First-principles data

Fe migration by the interstitial mechanism in monoclinic ZrO2 (P21/c) (path: the lowest for long-range travel within one plane, charge 0) was studied in DFT-PBEsol (remark: the supercell may bias an open shell's anisotropy; not checked against measurements), where its slope of migration energy vs. tensile biaxial strain in the (001) plane equals -112 meV/% and its strain sensitivity of the diffusion (migration) barrier, ∂Em/∂ε, uniaxial stress along [100], tension positive equals -9 meV/%.
Within DFT-r2SCAN, iron hopping between interstitial positions in MgO (magnesium oxide) (path: the lowest for long-range travel, charge +2) (remark: a rival form or path lies close; the supercell may bias an open shell's anisotropy; not checked against measurements) is found to have a lowest slope of migration energy vs. tensile biaxial strain in the (001) plane among hop orientations of -119 meV/%, a strain derivative of the migration barrier for biaxial strain in the (001) plane (tensile positive), maximum over orientations of 42 meV/%, a (∂Em/∂ε)_min over orientations, uniaxial stress along [110], tension positive of -57 meV/% and an upper limit over orientations of the slope of hopping barrier versus tensile strain, uniaxial loading along [110] of 25 meV/%.